Simulation summary

Within LDA, N_i⁰ in WC-type TaN (36-atom simulation cell) is found to have a near-Fermi-level density of states (DOS, window half-width ≈ 0.4 eV) of 0.114 states/eV per atom. Ge4 Nb1 Ti1 in F222 was studied in WC, where its near-Fermi-level density of states (DOS, window half-width ≈ 0.4 eV) equals 0.357 states/eV per atom. Within r²SCAN, Ge_Si⁰ in Co1 Ge1 Ir1 Si1 in P2_1 (32-atom simulation cell) is found to have a near-Fermi-level density of states (DOS, window half-width ≈ 0.4 eV) of 0.410 states/eV per atom. Within PBEsol, C1 Nb1 Ta1 in P3m1 is found to have a near-Fermi-level density of states (DOS, window half-width ≈ 0.4 eV) of 0.374 states/eV per atom. In3 Mg1 in I4/mmm was studied in LDA, where its near-Fermi-level density of states (DOS, window half-width ≈ 0.4 eV) equals 0.454 states/eV per atom. C6 Ta5 V1 in P-3m1 was studied in LDA, where its near-Fermi-level density of states (DOS, window half-width ≈ 0.4 eV) equals 0.346 states/eV per atom. Within GFN1-xTB (tight binding), SnSi4C2Ge3 in Cm is found to have a near-Fermi-level density of states (DOS, window half-width ≈ 0.4 eV) of 0.065 states/eV per atom. Within AM05, B_C in ordered Hf0.5Zr0.5C in R-3m (substituted fraction x = 1/14) is found to have a near-Fermi-level density of states (DOS, window half-width ≈ 0.4 eV) of 0.165 states/eV per atom. Pb_Al in Al1 B2 Ga1 W2 in C2 (substituted fraction x = 1/5) was studied in r²SCAN, where its near-Fermi-level density of states (DOS, window half-width ≈ 0.4 eV) equals 0.216 states/eV per atom. Within revTPSS, Ge2 Ni1 Pd3 Pt2 Si1 in Pm is found to have a near-Fermi-level density of states (DOS, window half-width ≈ 0.4 eV) of 0.255 states/eV per atom. Nb_Ti in N3 Ti2 Zr1 in I4/mmm (substituted fraction x = 1/10) was studied in PBE, where its near-Fermi-level density of states (DOS, window half-width ≈ 0.4 eV) equals 0.415 states/eV per atom. As4 Mo3 Nb1 in Pm (-1% biaxial strain in the (001) plane, indexed on the ordered cell) was studied in r2SCAN+D3(BJ)-ATM, where its near-Fermi-level density of states (DOS, window half-width ≈ 0.4 eV) equals 0.530 states/eV per atom. Vac_Bi⁰ (8-fold site) in Bi2 Ru1 Sr1 in C2/m (32-atom simulation cell) was studied in AM05 (remark: doubtful), where its near-Fermi-level density of states (DOS, window half-width ≈ 0.4 eV) equals 0.491 states/eV per atom. Within AM05, a neutral C vacancy (next to 6 Hf) in Hf2TaC3 in P-3m1 (24-atom cell) is found to have a near-Fermi-level density of states (DOS, window half-width ≈ 0.4 eV) of 0.236 states/eV per atom. Within rev-vdW-DF2, a neutral Ta vacancy in a sheet of TaS2 (36-atom cell) is found to have a near-Fermi-level density of states (DOS, window half-width ≈ 0.4 eV) of 0.382 states/eV per atom. Within revTPSS, C1 Hf2 N1 in R-3m is found to have a near-Fermi-level density of states (DOS, window half-width ≈ 0.4 eV) of 0.215 states/eV per atom. Within rSCAN, Cl1 Ge2 P1 Zr2 in P4mm (remark: doubtful) is found to have a near-Fermi-level density of states (DOS, window half-width ≈ 0.4 eV) of 0.193 states/eV per atom. SnBi in Imm2 (under +2.4% of biaxial strain in the (100) plane) was studied in PBE, where its near-Fermi-level density of states (DOS, window half-width ≈ 0.4 eV) equals 0.515 states/eV per atom. Within r²SCAN, Al_Si (next to 3 Hf, 4 Si and 1 Ti) in ordered Hf0.5Ti0.5Si2 in C2/m (6.25% Al doping) is found to have a near-Fermi-level density of states (DOS, window half-width ≈ 0.4 eV) of 0.226 states/eV per atom. Within AM05, Si substituting for In in HgIn in R-3m (under +2.4% of biaxial strain in the (0001) plane, 6.25% Si) is found to have a near-Fermi-level density of states (DOS, window half-width ≈ 0.4 eV) of 0.426 states/eV per atom. A neutral Li interstitial in CuAl2-type CrSb2 in I4/mcm (24-atom cell) was studied in AM05, where its near-Fermi-level density of states (DOS, window half-width ≈ 0.4 eV) equals 0.635 states/eV per atom, its spin polarization ratio near the Fermi energy equals 20.64 %, its total magnetic moment per cell equals 15.31 μB and its maximum spin magnetic moment on a single atom equals 2.700 μB. ordered Hf0.2Ti0.8N in R-3m was studied in r²SCAN, where its near-Fermi-level density of states (DOS, window half-width ≈ 0.4 eV) equals 0.387 states/eV per atom. Ti_W in B1 W2 in I4/mcm (-2% biaxial strain in the (001) plane, 1/16 doping) was studied in BLYP, where its near-Fermi-level density of states (DOS, window half-width ≈ 0.4 eV) equals 0.522 states/eV per atom. Within revPBE, Pd substituting for Au in LaAuAl3 in I4mm (1 in 5) is found to have a near-Fermi-level density of states (DOS, window half-width ≈ 0.4 eV) of 0.323 states/eV per atom.